Computed values

When BeZn2CdSeTe3 (Pm) is calculated with DFT-r2SCAN, the shortest distance from Be to its first shell of neighbours is 2.420 Å and the longest distance from Be to its first shell of neighbours is 2.505 Å.